We ran r²SCAN-D4//ωB97X-D3(BJ) on gaseous Ni(SiHCl2)Cl and found that its ΔEST (triplet minus singlet) is 43.9 kJ/mol.